First-principles data

| Crystal | Symmetry | Method | Absorption threshold for vertical transitions at α = 1 μm⁻¹ [eV] | Theoretical absorption threshold measured from the band-gap energy [eV] | Absorption threshold for vertical transitions at α = 10 μm⁻¹ [eV] | α at 589 nm (direct transitions only) [per μm] | Ideal PCE at 0.5 μm absorber thickness (direct transitions only) [%] |
|---|---|---|---|---|---|---|---|
| C18H34B2FeN2 | P-1 | r²SCAN+rVV10 shifted to the HSE06 gap | 5.73 | 0.92 | 6.15 | 0.00 | 0.0 |
| Na3GaH6 | Cmc21 | r²SCAN shifted to the HSE06 gap | 4.16 | 0.64 | 5.00 | 0.00 | 0.1 |
| Zr2ON2 | P1 | r²SCAN shifted to the HSE06 gap | 3.36 | 0.50 | 3.94 | 0.00 | 2.1 |
| C10H10Cl2O3 | P21 | r²SCAN+rVV10 shifted to the HSE06 gap | 5.03 | 0.02 | 5.16 | 0.00 | 0.0 |
| Ba4BiInO8 | Cmmm | r²SCAN shifted to the HSE06 gap | 3.13 | 0.48 | 3.47 | 0.00 | 2.8 |
| Rb2NaMnF6 | I4/mmm | r²SCAN+U shifted to the HSE06 gap | 3.60 | 0.08 | 6.95 | 0.00 | 0.7 |
| MnSeO4 | Cmcm | r²SCAN+U shifted to the HSE06 gap | 4.34 | 0.68 | 4.91 | 0.00 | 0.0 |
| Cs2PbO3 | Cmcm | r²SCAN shifted to the HSE06 gap | 2.99 | 0.11 | 3.50 | 0.00 | 4.6 |
| K2PbCuF8 | P-1 | r²SCAN shifted to the HSE06 gap | 4.65 | 0.74 | 6.59 | 0.00 | 0.0 |
| Cs3As2Cl9 | P-3m1 | r²SCAN+rVV10 shifted to the HSE06 gap | 3.24 | 0.04 | 3.51 | 0.00 | 2.5 |
| CoF3 | C2/c | r²SCAN+U shifted to the HSE06 gap | 4.15 | 0.06 | 4.25 | 0.00 | 0.0 |
| Na4CoO3 | Cc | r²SCAN+U shifted to the HSE06 gap | 2.91 | 0.16 | 4.30 | 0.00 | 5.3 |
| Na2ZnS2 | Ibam | r²SCAN shifted to the HSE06 gap | 3.62 | 0.05 | 4.52 | 0.00 | 0.8 |
| CsPbYI6 | P312 | r²SCAN+rVV10 shifted to the HSE06 gap | 3.98 | 0.01 | 4.04 | 0.00 | 0.0 |
| MnTa2O6 | P-31m | r²SCAN+U shifted to the HSE06 gap | 4.46 | 0.25 | 4.59 | 0.00 | 0.0 |
| GaVO3 | P21/m | r²SCAN+U shifted to the HSE06 gap | 3.52 | 0.11 | 5.38 | 0.00 | 1.0 |
| BaSr2CuF8 | P-1 | r²SCAN shifted to the HSE06 gap | 5.75 | 0.32 | 8.14 | 0.00 | 0.0 |
| NaYb(BH4)4 | C2/c | r²SCAN shifted to the HSE06 gap | 4.31 | 0.02 | 5.63 | 0.00 | 0.0 |
| BaPb2Ti2O7 | R32 | r²SCAN shifted to the HSE06 gap | 4.82 | 0.57 | 4.86 | 0.00 | 0.0 |
| C14H4N2O8Zn2 | P4_2/mnm | r²SCAN+rVV10 shifted to the HSE06 gap | 4.53 | 0.51 | 4.59 | 0.00 | 0.0 |
| KPaTeO6 | P-31c | r²SCAN shifted to the HSE06 gap | 4.60 | 0.07 | 5.35 | 0.00 | 0.0 |
| Rb2SnF8 | C2/m | r²SCAN shifted to the HSE06 gap | 6.07 | 0.02 | 6.11 | 0.00 | 0.0 |
| Cu2Sc2O5 | Pna2_1 | r²SCAN shifted to the HSE06 gap | 3.59 | 0.06 | 3.93 | 0.00 | 0.9 |
| Sr2TiO4 | P2_1/c | r²SCAN shifted to the HSE06 gap | 5.98 | 0.12 | 6.34 | 0.00 | 0.0 |
| Pb3(AsO4)Br3 | R3m | r²SCAN shifted to the HSE06 gap + spin-orbit coupling | 3.89 | 0.08 | 4.18 | 0.00 | 0.1 |
| Mn2(SO3)(OH)2 | Pnma | r²SCAN+U shifted to the HSE06 gap | 5.32 | 0.26 | 5.95 | 0.00 | 0.0 |
| Gd2Ge2O7 | C2/m | r²SCAN shifted to the HSE06 gap | 5.86 | 0.12 | 6.58 | 0.00 | 0.0 |
| SrTeO3 | Pnma | r²SCAN shifted to the HSE06 gap | 4.94 | 0.20 | 5.28 | 0.00 | 0.0 |
| Cs2AgNpI6 | P-3m1 | r²SCAN+rVV10 shifted to the HSE06 gap | 3.76 | 0.61 | 4.13 | 0.00 | 0.8 |
| Rb2CrH5 | P4/mmm | r²SCAN shifted to the HSE06 gap | 4.65 | 0.77 | 5.51 | 0.00 | 0.0 |
| Y2O2S | P6_3/mmc | r²SCAN shifted to the HSE06 gap | 4.48 | 0.50 | 5.39 | 0.00 | 0.0 |
| Tl3PbI5 | P2_12_12_1 | r²SCAN+rVV10 shifted to the HSE06 gap | 3.27 | 0.11 | 3.46 | 0.00 | 2.4 |